Calculated properties

| Compound | Case | Theory | Shortest bond from adsorbate N to surface Co [Å] | Largest change in C-N bond length on adsorption [Å] | Largest change in C-H bond length on adsorption [Å] |
|---|---|---|---|---|---|
| HNEt2 adsorbed on bare Co(0001) | coverage 1.19 × 10¹⁴ cm⁻², molecular state | r2SCAN+rVV10 | 2.13 | 0.033 | -0.013 |